Calculated properties

Ba2Hf3O8 (space group C2/m, no. 12), vanadium incorporated on the hafnium sublattice, site multiplicity 4, Wyckoff letter h, frac. coords 0 0.26 0.5 by r²SCAN with HSE06 band edges -> zero-phonon line energy E_ZPL for capture of a hole by the defect with charge 0 2.87 eV, structural relaxation energy after a defect of charge 0 captures a hole 1.27 eV, mean phonon energy of the q → q + 1 hole-capture transition with q = 0 66 meV, HR factor S, lower limit (h⁺ capture, charge state 0) 19.1, classical barrier height Eb for nonradiative h⁺ capture at q = 0 0.51 eV, PL peak position for radiative hole capture by the 0 charge state 1.60 eV